{"formula": "tetragonal Ba2FeO3Br", "sg": "P4/nmm, tetragonal", "xc": "r2SCAN+U+rVV10", "density [g/cm3]": 5.85, "energy above the lowest-energy combination of other phases [meV atom⁻¹]": -14}
{"formula": "SrPbCu2O4", "sg": "I4mm", "xc": "r2SCAN", "density [g/cm3]": 7.44, "energy above the lowest-energy combination of other phases [meV atom⁻¹]": 80, "energy of cohesion [eV atom⁻¹]": 4.36}
{"formula": "MnFe2S4", "sg": "Imma", "xc": "r2SCAN", "density [g/cm3]": 3.93, "energy of cohesion [eV atom⁻¹]": 4.19, "DOS at EF [per eV per atom]": 0.36}
{"formula": "monoclinic CsKNb2Se6", "sg": "Cm, monoclinic", "xc": "r2SCAN+rVV10", "density [g/cm3]": 4.79, "energy above the lowest-energy combination of other phases [meV atom⁻¹]": 20, "energy of cohesion [eV atom⁻¹]": 4.27}